{"formula": "calcium bismuth iron oxide Ca2BiFeO6", "sg": "C2/m", "xc": "r2SCAN+U shifted to the HSE06 gap", "n∞": 2.25, "high-frequency dielectric constant ε∞": 5.06, "n(589 nm)": 2.43, "birefringence in the long-wavelength limit": 0.059, "birefringence value (Δn) at λ = 589 nm": 0.102, "energy at which direct absorption first reaches 1 per micrometre [eV]": 2.55}
{"formula": "rubidium lithium rhodium fluoride Rb3Li2RhF9", "sg": "P-3m1", "xc": "DFT-HSE06", "maximum magnitude of the atomic-sphere moment μ(Rh) [μB]": 0.63}
{"formula": "Ag3AuTe2", "sg": "I4132", "xc": "DFT-r2SCAN", "principal component of the electric field gradient at the silver site [×10²¹ V/m²]": -1.97, "ηQ(Ag)": 0.96, "principal component of the electric field gradient at the tellurium site [×10²¹ V/m²]": 9.50, "ηQ(Te)": 0.00}
{"formula": "C10H18N2O2", "sg": "P-1", "xc": "r2SCAN+SOC", "valence-band spin-splitting energy [meV]": 0.00, "k-linear spin-splitting coefficient of the valence band [eV Å]": 0.00, "conduction-band spin splitting Δc [meV]": 0.00, "conduction band spin splitting parameter αc [eV Å]": 0.00}
{"formula": "MnPt2Cu6", "sg": "C2/m", "xc": "DFT-r2SCAN", "largest sphere-integrated spin magnetic moment [μB]": 3.89}
{"formula": "Ag6Zn12Al", "sg": "R-3", "xc": "DFT-r2SCAN", "principal component of the electric field gradient at the silver site [×10²¹ V/m²]": 4.20, "ηQ(Ag)": 0.17, "principal component of the electric field gradient at the aluminum site [×10²¹ V/m²]": 0.88, "ηQ(Al)": 0.00, "magnitude of CQ(Al) [MHz]": 3.11, "highest nuclear quadrupole resonance frequency of aluminum [MHz]": 0.933}
{"formula": "Ba3NiGe2O8", "sg": "P-3m1", "xc": "r2SCAN+U", "Pugh's ductility index (B/G)": 1.92, "longitudinal sound velocity vL [km s⁻¹]": 5.29, "shear-wave speed cs [km s⁻¹]": 2.94, "vm [km s⁻¹]": 3.27, "Debye temperature [K]": 396, "minimal lattice thermal conductivity (k_min) [W m-1 K-1]": 1.0}
{"formula": "SrMgSn", "sg": "P4/nmm", "xc": "DFT-r2SCAN", "ε2 at 3 eV excluding the intraband (Drude) term": 17, "ε2 at 5 eV excluding the intraband (Drude) term": 4.4}